With RPBE on r2SCAN geometries, we obtain for the recoil ejection of AlF from the surface of aluminum (111) (clean starting surface, added fluorine coverage 14.5 nm⁻²) (kick along the outward normal to the group AlF as a whole, which has 1 Al-Al and 4 Al-F bonds to the surface and whose Al lies 1.46 Å below the highest atom, 0.83 nm² cell at 0 K) (remark: the same calculation in r2SCAN missed its lab check on differences between elements' cohesive energies) a frozen-atom removal energy (to take neutral AlF far away with every atom frozen) of 6.52 eV.

With HSE06 ΔSCF on r2SCAN geometries, we obtain for the O atom (of those within 4 Å) whose 1s level changes most at an O vacancy (charge 0) in amorphous oxide with a metal composition of In:Ga:Zn = 2:1:2 (remark: not checked against measurements; a learned potential made the glass; some sites may ionize in a larger cell; some sites include a lasting rearrangement of the glass) a core-level O 1s binding-energy shift (relative to its element's mean in the defect-free film, mean over 27 sites) of -0.01 eV, a core-level O 1s binding-energy shift (relative to its element's mean in the defect-free film, lowest of 27 sites) of -0.53 eV, a core-level O 1s binding-energy shift (relative to its element's mean in the defect-free film, highest of 27 sites) of 0.50 eV, a scatter (1σ) of the core-level O 1s binding-energy shift (over 27 sites) of 0.27 eV and a core-level O 1s binding-energy shift (relative to its element's mean in the defect-free film, mean over the 5 sites where it's bonded to 2 In, 1 Ga and 1 Zn) of 0.04 eV.

Calculations on the reaction SiH3N(CH3)2* → N(CH3)2* + SiH3* on Ni/Si-terminated NiSi(111) precovered with 0.6 iPr-dad per nm² (1.54 nm² cell, iPr-dad: 1,4-diisopropyl-1,4-diazabutadiene) with r2SCAN+rVV10//rev-vdW-DF2 (remark: the same calculation in rev-vdW-DF2 missed its lab check on clean surfaces' barriers) yield an energy of the transition state relative to the gas-phase reactant of -1.52 eV.

Calculations on the vapor-phase ligand metathesis of GaH$_{2}$(CH$_{3}$) with BH$_{3}$ giving GaH$_{3}$ and BH$_{2}$CH$_{3}$ with collision-limit rate theory on PW6B95-D3(BJ)//ωB97X-D3(BJ) (remark: not checked against measurements; no saddle was found, and the real rate may be far lower; the pair may be trapped as a complex) yield a log10 of an upper bound on the rate constant in cm³ molecule⁻¹ s⁻¹ (100 °C, high-pressure limit) of -9.2, a log10 of an upper bound on the rate constant in cm³ molecule⁻¹ s⁻¹ (200 °C, high-pressure limit) of -9.1, a log10 of an upper bound on the rate constant in cm³ molecule⁻¹ s⁻¹ (300 °C, high-pressure limit) of -9.1 and a log10 of an upper bound on the rate constant in cm³ molecule⁻¹ s⁻¹ (400 °C, high-pressure limit) of -9.1.

Calculations on *CH$_{3}$NH → *CH$_{2}$NH + *H over Pt(111) with RPBE//rev-vdW-DF2 yield an activation barrier from the adsorbed reactant of 0.62 eV.

With r2SCAN+rVV10, we obtain for Mg-substituted polar orthorhombic Hf$_{0.5}$Zr$_{0.5}$O$_{2}$ with Mg on 6.25% of cation sites and 3.12% of the O sites vacant to compensate it (clamped to the polar phase's (111) plane at +2% biaxial strain, in its own lowest orientation, one quasi-random Hf15Zr15Mg2O62 cell) a volume per cation site of 33.99 Å³ and a mean in-plane stress (positive if tensile) of 5.4 GPa.

Calculations on a Ga dangling bond with three N back-bonds where Ge replaces the Ga, near the SiO$_{2}$/GaN interface on the polar faces (0.6 Å into the GaN from interface 1, the Ga face, (0001), of GaN against SiO2) with TASK (remark: one site in one model; one charge is only metastable; the carrier is trapped on other atoms nearby; the same calculation in HSE06 missed its lab check) yield a transition level above valence band of GaN (-1/-2) of 3.72 eV.

Calculations on He hopping between interstitial positions in CoSi$_{2}$ (space group Fm-3m, no. 225) (on the way He takes a site of Co and pushes that atom out) with r2SCAN+rVV10 + harmonic transition-state theory on rescaled r2SCAN geometries and vibrations (remark: not checked against measurements; one saddle of the network is mostly a move of host atoms, with an assumed prefactor) yield a log10 of the diffusivity in m²/s (100 °C) of -39.0, a log10 of the diffusivity in m²/s (400 °C) of -24.1, a log10 of the diffusivity in m²/s (800 °C) of -17.2, an activation energy of diffusion (Arrhenius slope at 400 °C) of 2.48 eV and a log10 of the diffusion prefactor D0 in m²/s (400 °C) of -5.5.

With PBEsol ΔSCF on r2SCAN+rVV10 geometries, we obtain for a Cl atom (in Cl2Hf; bonded to Hf, and to Hf of the surface) of the adsorbed product of the step O-H* + O-HfCl3* → (O)2HfCl2* + HCl (earlier: HfCl4 binds at O-H and loses Cl as HCl) on amorphous HfO2 with 6.7 OH per nm² (coverage 0.84 per nm²) (remark: not checked against measurements; one small patch, and a learned potential made the glass; the product may have lower forms) a core-level Cl 2p3/2 binding-energy shift (relative to Cl bonded to Hf in gaseous HfCl4) of -2.98 eV.

Calculations on polar orthorhombic (Pca21) HfO2 with La on 6.25% of the cation sites and H on 3.12% of the anion sites (stress-free, one quasi-random Hf30La2O62H2 cell) with LDA (remark: not checked against measurements) yield a calculated band gap (counting any defect levels) of 4.07 eV.

With transition-state theory on HSE06-D3(BJ)//r2SCAN+rVV10 with a ωB97M-V cluster correction, we obtain for the reaction Sn-O-H* + InMe3 → Sn-O-InMe2* + CH4 (next cycle's ligand exchange; following O-H* + SnCl4 → O-SnCl3* + HCl and then O-SnCl3* + H2O → O-SnCl2(OH)* + HCl and then O-SnCl2(OH)* + H2O → O-SnCl(OH)2* + HCl and then O-SnCl(OH)2* + H2O → O-Sn(OH)3* + HCl; the grafted Sn is bonded to one O and one OH of the surface) on low-cristobalite SiO$_{2}$(101) carrying 4.9 single (Q³) SiOH groups per 100 Å² (1.63 nm² cell) (remark: r2SCAN+rVV10 missed its lab check on barriers; other bonds change too; the starting surface has a lower form) a log10 of the rate constant of crossing the barrier in s⁻¹ (from the adsorbed state, 400 °C) of 5.9.

Calculations on the reaction Ca-O + NH3 → Ca-NH2 + H-O of one molecule with one Ca-O bond in CaMgSi$_{2}$O$_{6}$ glass (at one 2.38 Å bond picked for a low transition state, with the attacked Ca bonded to 5 O, and the leaving O to 1 Si and 3 Ca at angles of 112°, 118° and 136° to the bond) with rev-vdW-DF2 on r2SCAN+rVV10 geometries (remark: the same calculation in r2SCAN+rVV10 missed its lab check on reaction energies; a learned potential made the glass; other bonds change too; the search is unsure in glasses with a metal) yield a reaction energy (from the free gas and the empty glass, negative if favourable) of 0.87 eV.